Computed values

r2SCAN+U run on Ba2LaMoO6 in C2/m finished: Neel temperature = 19 K, mean field temperature = 41 K, Curie Weiss temperature = -42 K, magnon bandwidth = 22 meV, fastest magnon speed = 15 km/s, slowest magnon speed = 1.4 km/s